* cubic perovskite CaCoO3: LAK calculated VBM–CBM gap 0.00 eV
* tetragonal lead titanium zirconium oxide (Pb3Ti2ZrO9) (space group #123): PBE0 (remark: doubtful: the step to a band edge, which was taken from another method's bands, may not hold here) calculated VBM–CBM gap 3.61 eV